Simulation summary

- zinc blende boron nitride, vanadium on the boron site, charge +1, spin 1/2, about D2d symmetry, nucleus: B with 4 N at 1.53 to 1.57 Å, 2.63 Å from the atom with the most spin, mean of 8 alike: DD-PBE0 on HSE06 geometries isotropic hyperfine parameter a for ¹¹B 11.5 MHz, dipolar hyperfine coupling T of ¹¹B (A∥ = a_iso + 2T) 1.70 MHz, ¹¹B quadrupolar coupling constant CQ -0.44 MHz, atomic spin population (Voronoi partitioning) 0.008 electrons